## free pair of neutral krypton and ruthenium atoms, lowest state found, E(AB) − E(A) − E(B)
scalar-relativistic LDA results
remark: not checked against measurements; the basis may hold a barely bound electron too tightly
E_int at R = 0.35 Å: 6503.2 eV

## free pair of neutral potassium and calcium atoms, lowest state found, E(AB) − E(A) − E(B)
scalar-relativistic MP2 results
remark: not checked against measurements
E_int at R = 1.8 Å: 8.450 eV
E_int at R = 2 Å: 5.352 eV
E_int at R = 2.2 Å: 3.636 eV
E_int at R = 2.4 Å: 2.564 eV
E_int at R = 2.6 Å: 1.798 eV
E_int at R = 2.8 Å: 1.217 eV

## free pair of neutral oxygen and titanium atoms, lowest state found, E(AB) − E(A) − E(B)
scalar-relativistic CCSD(T) results
remark: not checked against measurements
E_int at R = 0.125 Å: 8875.2 eV
E_int at R = 0.15 Å: 6502.4 eV
E_int at R = 0.2 Å: 3768.5 eV
E_int at R = 0.25 Å: 2344.5 eV
E_int at R = 0.3 Å: 1551.5 eV
E_int at R = 0.35 Å: 1083.8 eV

## free pair of neutral magnesium and calcium atoms, lowest state found, E(AB) − E(A) − E(B)
scalar-relativistic MP2 results
remark: not checked against measurements
E_int at R = 0.4 Å: 1120.9 eV
E_int at R = 0.45 Å: 811.9 eV
E_int at R = 0.5 Å: 597.2 eV
E_int at R = 0.6 Å: 345.0 eV
E_int at R = 0.7 Å: 217.5 eV
E_int at R = 0.8 Å: 147.6 eV

## free pair of neutral sulfur and nickel atoms, lowest state found, E(AB) − E(A) − E(B)
scalar-relativistic MP2 results
remark: not checked against measurements
E_int at R = 1.2 Å: 17.77 eV
E_int at R = 1.3 Å: 9.421 eV
E_int at R = 1.4 Å: 4.075 eV
E_int at R = 1.5 Å: 0.962 eV
E_int at R = 1.6 Å: -0.544 eV

## free pair of neutral nickel and zirconium atoms, lowest state found, E(AB) − E(A) − E(B)
scalar-relativistic LDA results
remark: not checked against measurements
E_int at R = 0.25 Å: 11304.5 eV
E_int at R = 0.3 Å: 7310.0 eV
E_int at R = 0.35 Å: 4874.1 eV
E_int at R = 0.4 Å: 3395.6 eV
E_int at R = 0.45 Å: 2420.3 eV
E_int at R = 0.5 Å: 1763.0 eV

## free pair of neutral helium and krypton atoms, lowest state found, E(AB) − E(A) − E(B)
scalar-relativistic LDA results
remark: the same calculation in r2SCAN missed its lab check on noble gases' repulsion below 80 eV
E_int at R = 2.2 Å: 0.322 eV
E_int at R = 2.4 Å: 0.119 eV
E_int at R = 2.6 Å: 0.031 eV
E_int at R = 2.8 Å: -0.003 eV
E_int at R = 3 Å: -0.013 eV

## an isolated pair of neutral Se and La atoms, lowest electronic state found, relative to the separate atoms
scalar-relativistic PBE0 results
remark: not checked against measurements
E_int at R = 0.3 Å: 11095.5 eV
E_int at R = 0.35 Å: 7537.2 eV
E_int at R = 0.4 Å: 5166.6 eV
E_int at R = 0.45 Å: 3647.2 eV
E_int at R = 0.5 Å: 2667.4 eV
E_int at R = 0.6 Å: 1530.3 eV

## free pair of neutral phosphorus and thallium atoms, lowest state found, E(AB) − E(A) − E(B)
scalar-relativistic r2SCAN results
remark: not checked against measurements
E_int at R = 0.25 Å: 11220.1 eV
E_int at R = 0.3 Å: 7201.1 eV
E_int at R = 0.35 Å: 4861.2 eV
E_int at R = 0.4 Å: 3390.9 eV
E_int at R = 0.45 Å: 2415.0 eV
E_int at R = 0.5 Å: 1757.0 eV

## an isolated pair of neutral Al and Xe atoms, lowest electronic state found, relative to the separate atoms
scalar-relativistic Hartree-Fock results
remark: not checked against measurements
E_int at R = 2 Å: 5.716 eV
E_int at R = 2.2 Å: 3.244 eV
E_int at R = 2.4 Å: 1.915 eV
E_int at R = 2.6 Å: 1.165 eV
E_int at R = 2.8 Å: 0.720 eV
E_int at R = 3 Å: 0.447 eV

## free pair of neutral boron and iron atoms, lowest state found, E(AB) − E(A) − E(B)
scalar-relativistic MP2 results
remark: not checked against measurements
E_int at R = 0.1 Å: 9348.2 eV
E_int at R = 0.125 Å: 6532.9 eV
E_int at R = 0.15 Å: 4779.6 eV
E_int at R = 0.2 Å: 2757.0 eV
E_int at R = 0.25 Å: 1697.7 eV
E_int at R = 0.3 Å: 1104.8 eV

## free pair of neutral gallium and barium atoms, lowest state found, E(AB) − E(A) − E(B)
scalar-relativistic ωB97M-V results
remark: not checked against measurements
E_int at R = 0.3 Å: 10168.4 eV
E_int at R = 0.35 Å: 6879.7 eV
E_int at R = 0.4 Å: 4798.7 eV
E_int at R = 0.45 Å: 3368.3 eV
E_int at R = 0.5 Å: 2432.2 eV
E_int at R = 0.6 Å: 1366.9 eV

## free pair of neutral zirconium and cesium atoms, lowest state found, E(AB) − E(A) − E(B)
scalar-relativistic r2SCAN results
remark: not checked against measurements
E_int at R = 0.35 Å: 8448.6 eV
E_int at R = 0.4 Å: 5800.7 eV
E_int at R = 0.45 Å: 4168.4 eV
E_int at R = 0.5 Å: 3101.5 eV
E_int at R = 0.6 Å: 1790.9 eV
E_int at R = 0.7 Å: 1047.9 eV

## free pair of neutral iron and nickel atoms, lowest state found, E(AB) − E(A) − E(B)
scalar-relativistic PBE0 results
remark: not checked against measurements
E_int at R = 1.2 Å: 23.96 eV
E_int at R = 1.3 Å: 14.46 eV
E_int at R = 1.4 Å: 8.199 eV
E_int at R = 1.5 Å: 4.254 eV
E_int at R = 1.6 Å: 1.867 eV
E_int at R = 1.8 Å: -0.342 eV

## an isolated pair of neutral Ca and Co atoms, lowest electronic state found, relative to the separate atoms
scalar-relativistic LDA results
remark: not checked against measurements
E_int at R = 1.8 Å: -2.178 eV
E_int at R = 2 Å: -2.612 eV

## an isolated pair of neutral Ne and P atoms, lowest electronic state found, relative to the separate atoms
scalar-relativistic Hartree-Fock results
remark: not checked against measurements
E_int at R = 0.1 Å: 11167.8 eV
E_int at R = 0.125 Å: 7845.9 eV
E_int at R = 0.15 Å: 5800.3 eV
E_int at R = 0.2 Å: 3453.6 eV
E_int at R = 0.25 Å: 2184.1 eV
E_int at R = 0.3 Å: 1445.6 eV